| Compound | Symmetry | Case | Method | Result |
|---|---|---|---|---|
| YScSi2O7 | C2 | -1.5% biaxial strain in the (001) plane | PBE | mean electron mass 2.04 m_e |
| Ge1 Hf2 O8 Zr1 | Amm2 | - | r2SCAN+rVV10 | computed smallest direct gap 3.340 eV |